DFT results

Mo3TaS8 (space group P-6m2), (0001) biaxial strain, ε = -1.5% by r2SCAN+D3(BJ) → strain perpendicular to the (0001) plane 0.500 %
wurtzite GaAs (space group P63mc), +1.5% biaxial strain in the (0001) plane by DFT (PBEsol) → strain perpendicular to the (0001) plane -0.601 %